Simulation summary

formula & symmetry & case & theory & result \\
\hline
Ca2Ag3SbO6 & C2/m & (13-1) surface & r2SCAN meta-GGA & surface energy 0.81 J/m² \\
Ba2Sr2Hf3Nb4O15 & P4/mbm & - & r2SCAN meta-GGA & volume 13.7 Å³ per atom \\
monoclinic Cu4 Mg4 Ni1 O9 & C2/m, #12 & - & HSE06 hybrid DFT & calculated least direct gap 3.04 eV; density 5.31 g/cm³; energy above competing phases 50 meV/atom \\
LiZn2AlO4 & Pmn21 & - & r2SCAN+rVV10 & bulk modulus 125 GPa \\